Calculated properties

crystal; space group; method; result
RbTaOBr4; C2; r2SCAN+rVV10; electron band mass 2.00 m₀
C12H12N4NiO4; Fddd; HSE; calculated electronic band gap 3.66 eV
MoCr8; I4/mmm; r²SCAN; "mean Bader atomic volume of molybdenum 16.8 Å³; mean Bader atomic volume of chromium 12.8 Å³"
Gd3AgO6; P-1; HSE; calculated electronic band gap 2.31 eV
TiTa8; I4/mmm; r²SCAN; "mean Bader effective charge Q_B of Ti 0.98 e; mean Bader effective charge Q_B of Ta -0.12 e"
ordered Zr0.5Ti0.5Pt3; P4/mmm; r²SCAN; "mean Bader effective charge Q_B of Zr 1.96 e; mean Bader effective charge Q_B of Ti 1.70 e; mean Bader effective charge Q_B of Pt -0.61 e"
K2PbI4; Cmmm; r2SCAN+rVV10 shifted to the HSE06 gap; "n_a(589 nm) 2.02; refractive index n_b at 589 nm 2.04; c-axis refractive index at 589 nm 2.09"
Cu(BF4)2; C2/m; r2SCAN+rVV10; "m*_DOS (electrons) 36 m₀; N_C (300 K) 5.3e+21 cm^-3; ΔE from CBM to opposite-spin CBM 4.98 eV; hole effective mass m_p* 34 m₀; hole DOS effective mass 20 m₀; valence band effective density of states N_v at room temperature 2.3e+21 cm^-3"
AuSCl5; P2_1/c; r2SCAN+rVV10; "energy above the convex hull 0.0 meV per atom; atomization energy per atom 2.35 eV per atom; mass per unit volume 3.63 g/cm³; ΔE_f with SOC -0.434 eV per atom"
Na3YbCl6; R3; r2SCAN+rVV10 shifted to the HSE06 gap; "ordinary refractive index at 589 nm 1.62; c-axis refractive index at 589 nm 1.63"
Rb2SnBr2Cl2; I4/mmm; r2SCAN+rVV10; energy separation between the two highest valence bands 2.44 eV
glaserite-type Na2BaMg(PO4)2; P-3m1; r²SCAN; "energy above the convex hull 5 meV per atom; atomization energy per atom 5.33 eV per atom; mass per unit volume 3.87 g/cm³"